{"formula": "AlRb₃Cl₆", "sg": "P2₁/c", "xc": "HSE06", "calculated lowest direct bandgap [eV]": 6.31, "calculated Eg^SOC [eV]": 6.20}
{"formula": "AlAu₃Ba₂Ge₄", "sg": "P-4m2", "xc": "r2SCAN", "(ρλ)_max (worst transport axis) [×10⁻¹⁶ Ω m²]": 53.2}
{"formula": "SnGaAu₄Mg₂", "sg": "R-3m", "xc": "r2SCAN", "per-atom electron population of the occupied Au(5d) states": 9.7, "EF-referenced center of mass of the occupied Au 5d partial DOS [eV]": -5.20, "per-atom electron population of the occupied Ga(4s) states": 1.5, "EF-referenced center of mass of the occupied Ga 4s partial DOS [eV]": -6.65, "per-atom electron population of the occupied Ga(4p) states": 2.8, "EF-referenced center of mass of the occupied Ga 4p partial DOS [eV]": -4.18}
{"formula": "Au₄IrY₅", "sg": "P4/mmm", "xc": "r2SCAN", "minimum Y–Ir interatomic distance [Å]": 2.99, "minimum Y–Au interatomic distance [Å]": 3.08}
{"formula": "Pa₂NaRb₃Te₆", "sg": "C2/m", "xc": "r2SCAN+rVV10", "calculated lowest direct bandgap [eV]": 0.92, "calculated Eg^SOC [eV]": 0.71}
{"formula": "MnRbI₂Cl", "sg": "P4/mmm", "xc": "r2SCAN+U+rVV10", "electron density-of-states effective mass [m₀]": 0.31, "300 K effective density of conduction-band states NC [cm^-3]": 4.3e+18, "gap to the next-higher conduction band in the same spin channel [eV]": 0.75, "mh [m₀]": 0.95, "m*_DOS,h [m₀]": 1.4, "300 K effective density of valence-band states NV [cm^-3]": 4.3e+19}
{"formula": "CoAgF₄", "sg": "P-1", "xc": "r2SCAN+U", "me* at 4° from b [m₀]": 26}
{"formula": "SnAg₂La₈", "sg": "C2/m", "xc": "r2SCAN", "ε′(633 nm)": -10, "imaginary dielectric function ε2(633 nm)": 19}
{"formula": "TiPd3Zn", "sg": "C2/c", "xc": "r2SCAN", "volume [A^3/atom]": 15}
{"formula": "BaMg2CoGa", "sg": "P4/mmm", "xc": "r2SCAN", "logarithmic derivative of the magnetic moment with respect to volume": 2.30, "bulk modulus [GPa]": 44.5}
{"formula": "ordered Sr₁.₅Ca₀.₅Ge", "sg": "Ibam", "xc": "r2SCAN", "single-crystal elastic constant C44 [GPa]": 9.6, "single-crystal elastic constant C55 [GPa]": 27.7, "single-crystal elastic constant C66 [GPa]": 20.8}
{"formula": "Sn₃Sb₄", "sg": "P-43m", "xc": "r2SCAN+rVV10", "electron density-of-states effective mass [m₀]": 0.41, "300 K effective density of conduction-band states NC [cm^-3]": 6.6e+18, "ΔE to next CB [eV]": 0.00, "mh [m₀]": 0.34, "m*_DOS,h [m₀]": 2.1, "300 K effective density of valence-band states NV [cm^-3]": 7.6e+19}
{"formula": "Mg14GaSb", "sg": "Amm2", "xc": "r2SCAN", "EFG tensor eigenvalue Vzz for Ga [×10²¹ V/m²]": 7.40, "ηQ(Ga)": 0.06, "absolute value of the nuclear quadrupole coupling constant of gallium [MHz]": 30.6, "Ga NQR frequency ν_NQR (highest line) [MHz]": 15.3, "EFG tensor eigenvalue Vzz for Sb [×10²¹ V/m²]": -4.17, "ηQ(Sb)": 0.49}
{"formula": "Mn₂CaSrO₆", "sg": "Pmc2₁", "xc": "r2SCAN+U", "net magnetic moment μ [Bohr magnetons per atom]": 0.0}
{"formula": "Ca₂NF", "sg": "I4₁/amd", "xc": "r2SCAN", "absolute value of the nuclear quadrupole coupling constant of nitrogen [MHz]": 0.438, "N NQR frequency ν_NQR (highest line) [MHz]": 0.328, "EFG tensor eigenvalue Vzz for F [×10²¹ V/m²]": 0.44, "ηQ(F)": 0.00}
{"formula": "RuNiSr₂O₆", "sg": "I4/m", "xc": "r2SCAN", "mean Ni spin magnetic moment including the spin polarization it induces [Bohr magnetons]": 1.97, "mean Ru spin magnetic moment including the spin polarization it induces [Bohr magnetons]": 2.01}